Simulation summary

Formula	Symmetry	Theory	Volume [Å³ per atom]
TiNiAgAl	F$\bar{4}$3m	vdW-DF-cx	14.4
AuAg3	Pmm2	PET-OMAD-S (machine-learned potential)	16.7
Ca$_{2}$RuBiO$_{6}$	C2/m	PET-OMat-S (machine-learned potential)	13.8
Cu$_{2}$CaGeTe$_{4}$	I$\bar{4}$2m	DFT (PBEsol)	29.6